First-principles data

- Al3PAs2 (P63mc): PBEsol formation energy from the elements -0.47 eV per atom